DFT results

1. tetragonal Ag₄Au (I4/m, #87), under 5 GPa pressure: EAM (force field) minimum optical phonon frequency ω_min at the Γ point (imaginary modes negative) 101.6 1/cm
2. β-AlCuO₂: hybrid DFT (HSE06) minimum optical phonon frequency ω_min at the Γ point (imaginary modes negative) 42.70 1/cm
3. cubic In₂Pt (Fm3̄m, #225), ε = +2.25% along [110], all other strain components zero: hybrid DFT (HSE06) minimum optical phonon frequency ω_min at the Γ point (imaginary modes negative) 123.9 1/cm
4. rhombohedral C₂ScTa (R3m, #160): DFT (PBEsol) minimum optical phonon frequency ω_min at the Γ point (imaginary modes negative) 117.7 1/cm
5. monoclinic ordered V₂In₀.₅Ga₀.₅ (C2/m, #12): PET-OMat-S (machine-learned potential) minimum optical phonon frequency ω_min at the Γ point (imaginary modes negative) 116.0 1/cm
6. orthorhombic Si₂V (Cmcm, #63): DFT (r2SCAN) minimum optical phonon frequency ω_min at the Γ point (imaginary modes negative) 162.7 1/cm
7. monoclinic BaMg₂O₅Sr₂ (C2/m, #12): DFT (PBEsol) minimum optical phonon frequency ω_min at the Γ point (imaginary modes negative) -158.8 1/cm, mean electronic dielectric constant ε∞ 4.028, orientationally averaged refractive index in the long-wavelength limit 2.007
8. A-type Gd₂O₃, (101̄0) in-plane biaxial strain of -1.2%: rigid-ion Morse (force field) minimum optical phonon frequency ω_min at the Γ point (imaginary modes negative) 87.48 1/cm